Computed values

r²SCAN+rVV10 gives TiI4 on clean Ru(0001) (not dissociated, surface concentration 0.99E14 cm-2) (remark: partly dissociated, with a bond stretched by over 18%; at best metastable, as a reacted form is lower in r2SCAN+rVV10) a shortest I-Ru bond length between adsorbate and surface of 2.74 Å, a shortest Ti-Ru bond length between adsorbate and surface of 2.15 Å and a largest change in I–Ti bond distance upon adsorption of 0.576 Å.